Calculated properties

crystal, space group, system, functional, remark, result
"amorphous multicomponent oxide with In, Ga and Zn cations in a mole ratio of 2:3:1", -, "O atom (bonded to 1 In, 1 Ga and 1 Zn; 3.24 Å from the defect) at interstitial H (charge -1; as a hydroxyl; nearest metals Ga at 2.3 Å, Zn at 2.5 Å, Zn at 2.8 Å, Ga at 2.9 Å and In at 2.9 Å)", HSE06 on r²SCAN geometries, "such values missed their lab check; a learned potential made the glass; it may ionize in a larger cell; metals trap two of the electrons, and in HSE06 such forms are almost never as stable as charge +1", C_Q (e²qQ/h) of ¹⁷O 5.11 MHz
"thermal ALD, film: TiN, starting surface: TiN(100), mixed N/Ti termination, pulse sequence: TiCl4, (CH3)3CNH2", -, "doses: 10 Pa for 2 s then 100 Pa for 10 s, with 5 s purges", a mean-field microkinetic model on optB88-vdW//rev-vdW-DF2 (worse than guessing on published processes), "this model missed its lab check; the model lacks some of a nitride's states, so a lack of growth may be false; no growth of TiN; that may be false, as this functional puts deposition too far uphill", net areal density of N atoms added per cycle at 100 °C 0.00 atoms/nm²; net areal density of Ti atoms added per cycle at 100 °C 0.00 atoms/nm²; net areal density of N atoms added per cycle at 200 °C 0.00 atoms/nm²; net areal density of Ti atoms added per cycle at 200 °C 0.00 atoms/nm²; net areal density of N atoms added per cycle at 300 °C 0.00 atoms/nm²; net areal density of Ti atoms added per cycle at 300 °C 0.00 atoms/nm²
galena (PbS), -, Sn_S defect, r²SCAN+rVV10 with HSE06 band edges, "spin-orbit coupling matters here, and is left out; this method missed its lab check", (0/+4) CTL above the VBM 0.32 eV; (0/+4) CTL below the CBM 0.48 eV
Aurivillius-phase SrBi2Ta2O9, Cmc21, Pd_i defect, r²SCAN with HSE06 band edges, a lower state may be missing; a charge may not be stable; such peaks were too low in GaN, peak photon energy emitted if hole capture by the +1 charge state is radiative 1.28 eV
Re cluster with 5 atoms on Cu(100), -, "lowest total energy among the structures sampled, no cluster-surface reaction", PBEsol, the same calculation in r2SCAN+rVV10 missed its lab check, "average adatom–adatom binding energy per atom of the cluster, isolated-adatom reference (positive = attractive) 2.65 eV; single-atom removal energy, referenced to an isolated adatom on the surface 2.85 eV; per-atom energy with the bulk metal as zero 2.19 eV; energy released per atom on forming the adsorbed cluster from free gas-phase atoms (positive if exothermic) 6.60 eV; energy required to break up into separate 3- and 2-atom clusters on the surface 4.43 eV"
amorphous phase of Na2Si2O5, -, "one Ar atom, most stable site in a single supercell, center 2.35 Å from the nearest unperturbed host atom, shortest guest–host distance d(Ar–Na) = 2.73 Å", r²SCAN on r²SCAN+rVV10 geometries, not checked against measurements; a learned potential made the glass, "incorporation energy E_inc (free-gas reference, negative means bound) 0.51 eV"
ZrSiO4, I41/amd, "nearest-neighbor N_O–Al_Si pair, charge +3, C1 symmetry, local vibrational mode: the only one, mainly a stretch of O-N", HSE06 at r²SCAN's lattice, "its lab check passed, but had no case like this", harmonic wavenumber ν̃ 1953 cm^-1
amorphous In-Ga-Zn oxide (In:Ga:Zn = 2:1:3), -, "O atom (neighbours Zn at 1.91 Å (which has 4 O), Zn at 1.91 Å (4 O), In at 2.02 Å (5 O)), defect-free, quenched sample 5, 1 eV broadening, energy scale calibrated to ZnO's measured peak", r²SCAN with half a core hole, such values missed their lab check; a learned potential made the glass, "O K-edge absorption onset at a cross section of 0.25 Mb 531.52 eV; spectral centroid Ec of the oxygen K-edge absorption in the range 528 to 548 eV 538.60 eV; O K-edge XAS peak position (1st of 3 peaks) 534.2 eV; E_peak (O K-edge XAS, 2nd of 3 peaks) 536.7 eV; energy of the 3rd of 3 peaks in the O K-edge XAS spectrum 542.3 eV"